Calculated properties

| Crystal | System | Theory | Remark | log10 of the upper-bound rate coefficient in s⁻¹ (300 °C, 100 Pa N2 buffer gas) |
|---|---|---|---|---|
| gas-phase reaction Rh(Me-amd)(CO)2 → Rh(Me-amd)(CO) + CO | Me-amd: N,N'-dimethylacetamidinate | a collision-limit estimate on PBE0-D3(BJ) with Lindemann falloff | not checked against measurements | -2.1 |